Computed values

According to WC, the (100) MgCdZn4O6 surface [C2/m, no. 12] (19.5 Å thick) has an electron affinity of 4.49 eV.
At the r2SCAN+D3(BJ)-ATM level, the (10-11) YScO3 surface [R-3, no. 148] (13.6 Å thick) shows an electron affinity of 1.18 eV.